bare (0001) face of beta-Si3N4, surface N atom (bonded to H and 2 Si; 0.3 Å below the adsorbate-free surface's top heavy atom) beside reacted Ta(NMe2)5 (split into C8H23N4Ta (on N and Si), H (on N) and C2H6N (on Si)), surface coverage 0.67 nm⁻²
functional: r2SCAN+rVV10
remark: the surface is metastable, as it has a lower form; other products may be lower
bond length N-H: 1.01 Å
shortest bond length N-Si: 1.69 Å
longest bond length N-Si: 1.73 Å